FeGaO<sub>4</sub> (space group P2<sub>1</sub>/c), (011) face by r2SCAN → surface energy σ 0.91 J m⁻²
SrBiO<sub>3</sub> (space group P2<sub>1</sub>/c), (100) face by r2SCAN → surface energy σ 0.70 J m⁻²
SrCa3Ni4(SO4)8 (space group C2), (100) surface by PBEsol → surface energy σ 0.44 J m⁻²
Sr<sub>2</sub>TaO<sub>4</sub> (space group I4/mmm), (001) face by r2SCAN → surface energy σ 0.37 J m⁻²
BaCu<sub>2</sub>O<sub>2</sub> (space group I4<sub>1</sub>/amd), (110) face by r2SCAN+rVV10 → surface energy σ 0.97 J m⁻²
Ba<sub>4</sub>BiAsO (space group I4mm), (001) face by r2SCAN+rVV10 → surface energy σ 0.50 J m⁻²
Mg<sub>8</sub>MnIn<sub>7</sub>F<sub>40</sub> (space group C2), (10-1) face by r2SCAN (remark: perhaps lowered by a distortion) → surface energy σ 0.91 J m⁻²
CsCu5S3 (space group Pmma), (001) surface by r2SCAN → surface energy σ 0.26 J m⁻²